First-principles data

rev-vdW-DF2 predicts that MoOI3/Mo5Si3(110) (Si-terminated) (remark: this method missed its lab check) has a chemisorption or physisorption energy (negative if bound) of -4.13 eV and a reaction energy to form it from solid molybdenum and gaseous HI, H2O and H2 of -4.88 eV.

LC-ωPBE-D3(BJ)/SMD//B3LYP-D4 with no outer waters and a literature proton hydration energy predicts that the ionization of [Sr(C4H4O6)(H2O)6] in water to its conjugate base [Sr(C4H4O6)(OH)(H2O)5]⁻ and H⁺ (ligand, in any protonation state: L-tartrate) (remark: the same calculation in ωB97M-V/SMD missed its lab check; the method's mean absolute error on like measurements is 4.1 log units) has a pKa value at 25 °C of 19.1.

rev-vdW-DF2//r2SCAN+rVV10 predicts that the reaction O-AlBr2* + H2O → O-AlBr(OH)* + HBr (co-reactant's ligand exchange; following O-H* + AlBr3 → O-AlBr2* + HBr; the grafted Al is bonded to one O and one OH of the surface) on (101) face of α-cristobalite (SiO2) bearing 4.9 single silanols (≡Si–OH) per square nanometre (1.63 nm² supercell) (remark: r2SCAN+rVV10 missed its lab check on barriers; a higher saddle may lie on the way; a lower path may exist; the products lie above the transition state; the saddle covers only part of the step) has an intrinsic activation energy (adsorbed state to transition state) of 1.13 eV, a relative energy of the TS (separated reactants = 0) of 0.14 eV and an overall kinetic barrier (largest E_later − E_earlier over all pairs of states, counting desorption) of 1.55 eV.

LAK on r2SCAN geometries gives an O atom (bonded to 1 In and 2 Ga; 2.72 Å from the defect) at an O vacancy holding two H (charge +2; as one H on metal and a hydroxyl; the missing O was bonded to 2 In and 2 Ga; nearest metals Ga at 1.9 Å, Ga at 2.4 Å, In at 2.5 Å, In at 3.0 Å and In at 3.4 Å) in a-InGaZnO (In:Ga:Zn = 2:3:1) (remark: such values missed their lab check; a learned potential made the glass) a NQCC C_Q for ¹⁷O of 4.61 MHz.

r2SCAN molecular dynamics predicts that the recoil ejection of F from the surface of initially bare diamond(100), with symmetric dimers (2×1), then modified (added F: 7.9 per nm²) (5.645 eV F recoil perpendicular to and away from the surface, outermost site, 1 F–C surface bond, cell area 1.01 nm², 0 K, one run) has a pull-back force on F at 7.58 fs of 4.45 eV/Å, a pull-back force on F at 17.68 fs of 3.11 eV/Å, a pull-back force on F at 32.22 fs of 1.00 eV/Å and a pull-back force on F at 50.41 fs of 0.42 eV/Å.

ωB97M-V/SMD//B3LYP-D4 predicts that the wet-etch reaction in which aqueous OH⁻ breaks the Ge-Ge bond of germanium modeled as a Ge(GeH3)(OH)2-GeH3 cluster (no explicit water beyond the model, etchant concentration 1 mol·L⁻¹, associative mechanism) (remark: this method missed its lab check; with so few waters the barrier may be far off; ωB97M-V's barriers for Ge and SiGe are far above those from measured etch rates) has a Δ‡G at 25 °C (greatest increase from the reactants or any preceding local minimum) of 49.6 kJ/mol, a log10 k (Eyring, per bond, k in s⁻¹, 25 °C, 1 M etchant) of 4.1 and a base-10 logarithm of the second-order rate constant per bond in L/(mol·s) from the Eyring equation at 25 °C and infinite dilution of 8.1.

ωB97M-V//r2SCAN+rVV10 gives the MoO2Cl2/amorphous HfO2 adsorption system with a bare substrate (non-dissociative adsorption, θ = 0.84 nm⁻²) (remark: not checked against measurements; one small patch, and a learned potential made the glass) an E_slab+ads − E_slab − E_ads,free of -3.08 eV.

GGA-PBEsol predicts that vacancy-mediated P diffusion on the N sublattice in θ-TaN (path: the lowest for long-range travel within one plane) (remark: a doubtful electronic state; not checked against measurements) has a migration energy ΔEm of 4.53 eV.